With transition-state theory on rev-vdW-DF2//r2SCAN+rVV10, we obtain for MoO2Cl2 adsorbed on hydroxylated wurtzite ZnO(0001), with 5.6 bridging OH per nm² (1.08 nm² cell) (remark: not checked against measurements; includes a rearrangement of the surface; the polar slab has an unscreened field) an Arrhenius E_a for molecular desorption at 250 °C of 3.03 eV, a log10 of the rate coefficient for molecular desorption in s⁻¹ at 150 °C of -17.9, a log10 of the rate coefficient for molecular desorption in s⁻¹ at 250 °C of -11.0, a log10 of the rate coefficient for molecular desorption in s⁻¹ at 350 °C of -6.3 and a log10 of the rate coefficient for molecular desorption in s⁻¹ at 450 °C of -3.0.

Calculations on the gas-phase reaction BH2(tBu) → BH3 + Me2C=CH2 with ωB97M-V//PBE0-D3(BJ) (remark: not checked against measurements) yield a heat of reaction at 298 K (ΔH, negative if exothermic) of 114.0 kJ/mol, a Δ_rG (298 K, 1 bar) of 71 kJ/mol, a Δ_rG (500 K, 1 bar) of 42 kJ/mol and a Δ_rG (700 K, 1 bar) of 14 kJ/mol.

Calculations on a native oxygen interstitial neighboring a zirconium atom occupying a lanthanum lattice site in A-La2O3 (charge -1, C3 but nearly C3v symmetry, local vibrational mode: the 2nd highest of 2, mostly of atoms other than the defect's O) with r2SCAN yield a modal KE fraction (O neighbor, 2.43 Å from defect O) of 0.31, a modal KE fraction (O neighbor, 3.01 Å from defect O) of 0.17, a modal KE fraction (O neighbor, 3.00 Å from defect O) of 0.17 and a fractional contribution to the mode kinetic energy from an O atom in the neighbourhood of the defect of 0.16.

Calculations on the Rh/TiC/Rh via interface, fcc Rh(111) on both sides, with 4 atomic planes of rock-salt TiC(001) (stacking sequence from the bottom, 15:10:15 surface-cell match, coherency strain at most 1.4%, relative azimuthal rotation of close-packed rows between neighbours 4° then 4°, twin relationship between the leads) with r2SCAN (remark: an idealized interface) yield an interface spacing between the bottom Rh and TiC of 2.15 Å, a minimum Rh–C separation across the lower Rh/TiC interface of 2.08 Å and a minimum Rh–Ti separation across the lower Rh/TiC interface of 2.49 Å.

Calculations on SiH3(NiPr2) adsorbed on the bare (111) facet of Pt (coverage 0.94 per nm², reacted: split into SiC6H14N (on Pt) and 3 × H (on Pt), 3 Si-H bonds opened) with rev-vdW-DF2 (remark: the same calculation in r2SCAN+rVV10 missed its lab check; other products may be lower) yield a reaction energy for chemisorption from the gas, with reaction at the surface (negative = exothermic) of -4.35 eV.

With PW6B95-D3(BJ)//ωB97X-D3(BJ), we obtain for the bimolecular gas-phase abstraction step CH3 + SiHCl3 → CH4 + SiCl3 (remark: the same calculation in ωB97M-V missed its lab check on activation energies) an enthalpy of activation at 298 K (doublet pathway, from separated reactants) of 11.7 kJ/mol.

With a collision-limit estimate on PBE0-D3(BJ), we obtain for the gas-phase reaction MnI → Mn + I (remark: not checked against measurements) a log10 of the upper limit to the high-pressure-limit rate constant (s⁻¹) at 200 °C of -12.8, a log10 of the upper limit to the high-pressure-limit rate constant (s⁻¹) at 300 °C of -8.1 and a log10 of the upper limit to the high-pressure-limit rate constant (s⁻¹) at 400 °C of -4.9.

With r2SCAN+rVV10, we obtain for a free-standing (0001) film of 10 cation layers cut from wurtzite (P63mc) GaN (2×2 cell, with 3 × (F⁻ added on the positive face and H⁺ added on the negative face) per 35 Å² cell) (remark: not checked against measurements) an average bond length d_avg of F coordinated to 2 metal atoms at the surface with positive polarization charge of 2.09 Å, an average q_Bader of F bound to 2 cations (P+ face) of -0.77 e, an average bond length d_avg of N coordinated to 4 metal atoms at the surface with positive polarization charge of 1.95 Å and an average q_Bader of N bound to 4 cations (P+ face) of -1.58 e.